DFT results

Q: What does r2SCAN+D3(BJ) give for Ti2HgCl4 (#12)?
A: The lowest optical-branch frequency at the BZ center (negative for an imaginary mode) is 11.29 cm⁻¹.

Task: estimate the r2SCAN result for SrAl2S2Se2 (#66).
Answer: computed energy band gap 4.0 eV

Task: estimate the r2SCAN+D3(BJ)-ATM result for LaY3O4Br2I2 (#107).
Answer: hole effective mass (harmonic mean over directions) 0.831 m0 and Y2O2BrI–La2O2BrI mixing energy (P4mm endmembers as reference) 5.723 meV/atom

Task: estimate the r2SCAN result for KMgCuS2 (#13) (at 1.5 GPa).
Answer: first-shell Mg bond distance (max.) 2.462 Å and (V − V0)/V0 -5.901 %

Task: estimate the HSE12 result for RuRhP (#216).
Answer: computed energy band gap 0.0 eV

Q: What does HSE06 give for Ta2Nb (#129)?
A: The computed energy band gap is 0.0 eV.

Task: estimate the LDA result for AlScGe2O7 (#5).
Answer: conduction-band effective mass 0.43 m0

Q: What does PBEsol give for NbNiSn (P63/mmc) (remark: without LO-TO splitting)?
A: The highest optical phonon frequency at Γ is 248 cm⁻¹.

Q: What does r2SCAN give for Ag2RuBr6 (#225) (remark: not the ground state; without LO-TO splitting)?
A: The highest optical phonon frequency at Γ is 258 cm⁻¹.

Q: What does PBEsol give for CsK2ScP2O8 (#164) (-2.4% uniaxial strain along [11-20])?
A: The energy difference ΔE with respect to the unstrained lattice is 3.432 meV/atom and the uniaxial stress (tension positive) is -3.090 GPa.

Task: estimate the HSE06 result for La4SeS3Po2 (#8).
Answer: computed energy band gap 2.3 eV

Q: What does SCAN give for MgZn3STe3 (#25) (remark: doubtful: it includes the strain energy of another functional's geometry)?
A: The heat of formation is -0.7 eV/atom.